Simulation summary

Crystal  Symmetry  Theory  Calculated band gap (including any spin-orbit correction) minus the self-trapped hole level depth [eV]
RbSH  I4/m  derived from HSE06, and from the study of self-trapping (r2SCAN+rVV10, with the carrier's self-interaction removed), with any spin-orbit correction  2.73
Ca2Zr3O8  C2/m  derived from HSE06, and from the study of self-trapping (r2SCAN, with the carrier's self-interaction removed), with any spin-orbit correction  3.24
CO2  Cmce  derived from HSE06, and from the study of self-trapping (r2SCAN+rVV10, with the carrier's self-interaction removed), with any spin-orbit correction  7.71
BaGa2GeS6  P1  derived from HSE06, and from the study of self-trapping (r2SCAN, with the carrier's self-interaction removed), with any spin-orbit correction  2.69
TlHP2O7  P21/c  derived from HSE06, and from the study of self-trapping (r2SCAN+rVV10, with the carrier's self-interaction removed), with any spin-orbit correction  1.35
KSCN  Pnma  derived from HSE06, and from the study of self-trapping (r2SCAN, with the carrier's self-interaction removed), with any spin-orbit correction  3.08
β-Zn2V2O7  C2/m  derived from HSE06, and from the study of self-trapping (r2SCAN+rVV10, with the carrier's self-interaction removed), with any spin-orbit correction  1.97
KNa2CuO2  I4mm  derived from HSE06, and from the study of self-trapping (r2SCAN+rVV10, with the carrier's self-interaction removed), with any spin-orbit correction  2.12
monticellite (CaMgSiO4)  Pnma  derived from HSE06, and from the study of self-trapping (r2SCAN, with the carrier's self-interaction removed), with any spin-orbit correction  4.29
beta-NaFeO2-type MgSiN$_{2}$  -  derived from HSE06, and from the study of self-trapping (r2SCAN+rVV10, with the carrier's self-interaction removed), with any spin-orbit correction  4.88
MgGa$_{2}$SiN$_{4}$  I$\bar{4}$2m  derived from HSE06, and from the study of self-trapping (r2SCAN+rVV10, with the carrier's self-interaction removed), with any spin-orbit correction  3.54
monoclinic AlNbO$_{4}$  -  derived from HSE06, and from the study of self-trapping (r2SCAN, with the carrier's self-interaction removed), with any spin-orbit correction  3.34
double perovskite Sr$_{2}$LuBiO$_{6}$  -  derived from HSE06, and from the study of self-trapping (r2SCAN, with the carrier's self-interaction removed), with any spin-orbit correction  2.59
SrGaO(BO$_{3}$)  Pnma  derived from HSE06, and from the study of self-trapping (r2SCAN, with the carrier's self-interaction removed), with any spin-orbit correction  2.71
NaHSO$_{4}$·H$_{2}$O  Cc  derived from HSE06, and from the study of self-trapping (r2SCAN+rVV10, with the carrier's self-interaction removed), with any spin-orbit correction  4.05
PbCuAsO$_{4}$  P$\bar{1}$  derived from HSE06, and from the study of self-trapping (r2SCAN, with the carrier's self-interaction removed), with any spin-orbit correction  2.01
Rb2C2O4  Pbam  derived from HSE06, and from the study of self-trapping (r2SCAN+rVV10, with the carrier's self-interaction removed), with any spin-orbit correction  1.50
Cs$_{3}$(SeH)Se  P2$_{1}$/c  derived from HSE06, and from the study of self-trapping (r2SCAN+rVV10, with the carrier's self-interaction removed), with any spin-orbit correction  2.10
KBi5Nb4O18  Cm  derived from HSE06, and from the study of self-trapping (r2SCAN, with the carrier's self-interaction removed), with any spin-orbit correction  2.62
matlockite-type SrClF  -  derived from HSE06, and from the study of self-trapping (r2SCAN, with the carrier's self-interaction removed), with any spin-orbit correction  4.33